First-principles data

[r²SCAN] B substituting for Si at the coincidence interface of C54 TiSi2(001) with N-terminated TiN(111), one solute atom per 1.38 nm², matched at 7:19 surface cells, rotated by 4.2°, TiN strained by -3.1% and -3.6%, with a the shortest axis and c the longest (remark: not checked against measurements; an idealized interface, with no sites tried inside the TiN; may depend strongly on the coverage; the host has moments that may be an artifact; the conductor would break within itself first; the fracture surfaces are metastable): E_seg^FS, substitutional solute from bulk TiSi2 to the TiSi2 fracture surface (negative = bound) = -1.86 eV